Simulation summary

[PBE] In2GeSiO7 [Cm] (remark: doubtful): hole mass (harmonic mean over directions) = 1.734 m_e
[r2SCAN] α-SnCN2H5I3 [Amm2], uniaxial [010] strain of -1.5%: hole mass (harmonic mean over directions) = 0.119 m_e, energy relative to the unstrained cell = 0.302 meV/atom, uniaxial stress, positive in tension = -0.014 GPa